crystal; space group; case; method; deformation potential constant for holes [eV]
Hg2InLiTe4; No. 82; temperature: 600, bands: hse06, carriers: holes, doping: 19; strained cells' levels (r2SCAN, without spin-orbit coupling); 1.3